Within r2SCAN meta-GGA, an In atom (with a share of the trapped electrons; neighbours O at 2.20, 2.22 and 2.24 Å; nearest metal Zn at 2.96 Å; 3.88 Å from the defect) at interstitial H (charge -1; as a hydroxyl; nearest metals Zn at 2.3 Å, Ga at 2.3 Å, In at 2.5 Å, Ga at 2.8 Å and In at 2.8 Å) in amorphous InGaZnO4 (cooled at 3 K/ps) (remark: a learned potential made the glass; it may ionize in a larger cell; metals trap two of the electrons, and in HSE06 such forms are almost never as stable as charge +1) is found to have a defect-induced increase in the s-electron population of the atom's sphere of 0.27.